{"formula": "Pt", "sg": "Fm-3m, #225", "case": "beryllium on a platinum site at a coherent twin boundary (CTB) on (111)", "xc": "r²SCAN", "remark": "this method missed its lab check", "change in fault energy per 1% of sites, estimated for a dilute random solid solution [mJ/m²]": -1.1}